Calculated properties

r2SCAN gives Mn2Co2C in P4/mmm a heat of formation of 0.06 eV atom⁻¹.
r2SCAN predicts that In2HfO5 in P-1 has a heat of formation of -2.50 eV atom⁻¹.
r2SCAN gives Mg5Ni3O8 in I4/mmm a heat of formation of -2.31 eV atom⁻¹.
r²SCAN+rVV10 predicts that LaRuSiO5 in C2/c has a heat of formation of -2.69 eV atom⁻¹.
r²SCAN+rVV10 gives Bi4Se5 in P-3m1 a heat of formation of -0.40 eV atom⁻¹.
r2SCAN predicts that NbWCo2 in R3m has a heat of formation of 0.01 eV atom⁻¹.
r²SCAN+U gives Zn7Fe2O10 in R3m a heat of formation of -1.68 eV atom⁻¹.
r2SCAN gives LaTa2NbN6 in C2/m a heat of formation of -1.28 eV atom⁻¹.
r²SCAN+U predicts that NiIn2GeO6 in P21/c has a heat of formation of -1.76 eV atom⁻¹.
r2SCAN gives BeB2O4 in Pmn21 a heat of formation of -2.62 eV atom⁻¹.
r²SCAN+rVV10 gives LiAgAl2Te4 in Pm a heat of formation of -0.50 eV atom⁻¹.
r²SCANh gives Sr3Nb2O8 in R-3m a heat of formation of -3.15 eV atom⁻¹.
r²SCAN+rVV10 gives Al3CO2 in P3 a heat of formation of -1.84 eV atom⁻¹.
r2SCAN gives Ti3BO in Cmcm a heat of formation of -1.53 eV atom⁻¹.
r2SCAN predicts that Ta2Mo2C3 in P4/nmm has a heat of formation of -0.40 eV atom⁻¹.
r2SCAN predicts that Hf2NbO6 in P21/c has a heat of formation of -3.44 eV atom⁻¹.
r²SCAN+rVV10 predicts that AgMg2InTe4 in I-4 has a heat of formation of -0.67 eV atom⁻¹.
r²SCAN+rVV10 gives Cu2GaBS4 in I-42m a heat of formation of -0.55 eV atom⁻¹.
r2SCAN predicts that Ba2MoSnAs4 in Pnnm has a heat of formation of -0.66 eV atom⁻¹.
r²SCAN+rVV10 predicts that HfSbPS6 in P-1 has a heat of formation of -0.77 eV atom⁻¹.
r2SCAN predicts that Os2TaAl in P-3m1 has a heat of formation of -0.61 eV atom⁻¹.
r2SCAN gives Ti5Si2O in Pnma a heat of formation of -1.22 eV atom⁻¹.
r2SCAN gives Pd2InSb in Pmn21 a heat of formation of -0.50 eV atom⁻¹.
r²SCAN+rVV10 predicts that BiRuO5 in P-1 has a heat of formation of -1.05 eV atom⁻¹.